When the point defect Ni<sub>Cu</sub> in hexagonal Au1 Cu3 (P6<sub>3</sub>/mmc, hexagonal) (1-in-18 replacement) is calculated with PET-OMat-S (machine-learned potential), the substitution energy is 0.16 eV.
When Se substituting for Te in CuInSiTe4 (I-4) (1 in 20) is calculated with TM (remark: doubtful: it includes the strain energy of another functional's geometry), the substitution energy is -0.40 eV.
When the point defect Pb<sub>Al</sub> in tetragonal Al1 Cu4 Ga1 Sc1 Ti1 (P4/mmm, tetragonal) (1-in-4 replacement) is calculated with GAM (remark: doubtful: it includes the strain energy of another functional's geometry), the substitution energy is 1.88 eV.
We ran MACE-MPA-0 (machine-learned potential) on Bi substituting for Te (site 2 of 3) in WMo3Se5Te3 (Pm) (1 in 6) (remark: doubtful: it includes the strain energy of another functional's geometry) and found that its substitution energy is 1.01 eV.
When the point defect Pd<sub>Ir</sub> in monoclinic Ir1 Ru1 Y4 (C2/c, monoclinic) (1-in-4 replacement) is calculated with MS0 (remark: doubtful: it includes the strain energy of another functional's geometry), the substitution energy is -0.02 eV.
When the point defect In<sub>Hg</sub> (site 1 of 3) in orthorhombic Cd1 Hg6 Se1 Te6 (Imm2, orthorhombic) (1-in-12 replacement) is calculated with r²SCAN+SOC (remark: doubtful: it includes the strain energy of another functional's geometry), the substitution energy is 0.01 eV.
When the point defect Sn<sub>In</sub> in tetragonal Au5 Ge1 In1 (P4/mmm, tetragonal) (1-in-4 replacement) is calculated with SG4 (remark: doubtful: it includes the strain energy of another functional's geometry), the substitution energy is 0.19 eV.
We ran DFT (PBEsol) on the point defect Zr<sub>Y</sub> in tetragonal In3 N6 Sc2 Y1 (P4/mmm, tetragonal) (1-in-4 replacement) and found that its substitution energy is -0.92 eV.
We ran r²SCAN+rVV10 on the point defect La<sub>Ba</sub> (10-fold site) in monoclinic Ba2 O9 V3 (P2<sub>1</sub>, monoclinic) (1-in-4 replacement) (remark: doubtful: it includes the strain energy of another functional's geometry) and found that its substitution energy is -1.64 eV.
When the point defect O<sub>C</sub> in trigonal C1 Hf1 Zr1 (P3m1, trigonal) (1-in-9 replacement) is calculated with DFT-LDA (remark: doubtful: it includes the strain energy of another functional's geometry), the substitution energy is -4.13 eV.
When the point defect In<sub>Ge</sub> in tetragonal Fe2 Ge2 Th1 (I4/mmm, tetragonal) (1-in-10 replacement) is calculated with PET-MAD-S 1.6 (machine-learned potential), the substitution energy is 2.05 eV.
We ran HSE06 hybrid DFT on the point defect F<sub>O</sub> (site 1 of 4) in orthorhombic O3 Sn1 Sr1 (C222<sub>1</sub>, orthorhombic) (1-in-24 replacement) (remark: doubtful: it includes the strain energy of another functional's geometry) and found that its substitution energy is 0.55 eV.
We ran DFT (PBEsol) on Mo substituting for Mn in ZrMnGe2 (P4/nmm) (1 in 8) and found that its substitution energy is 0.44 eV.
We ran HSE06 hybrid DFT on the point defect Ni<sub>Al</sub> in tetragonal Al2 Sc1 Si1 (P4/mmm, tetragonal) (1-in-16 replacement) and found that its substitution energy is -0.78 eV.
We ran MS2 on Ag substituting for Ge in ZrGeO4 (I41/a) (1 in 4) (remark: doubtful: it includes the strain energy of another functional's geometry) and found that its substitution energy is 7.03 eV.
We ran PET-OMat-S (machine-learned potential) on Cu substituting for Ni (next to 4 Fe, 4 Ni and 4 Pt) in Fe3CoPtNi3 (P4mm) (1 in 12) and found that its substitution energy is 0.18 eV.